DFT (r2SCAN) gives an In atom (bonded to 5 O at 2.07 to 2.27 Å) in low-density non-crystalline InGaZnO4 (mass density 5.53 g/cm³) (sample 8, generated by quenching, no defect introduced) (remark: such values missed their lab check, which had only other elements; a learned potential made the glass) a ¹¹⁵In C_Q of 168 MHz and a quadrupole asymmetry parameter η of 0.76.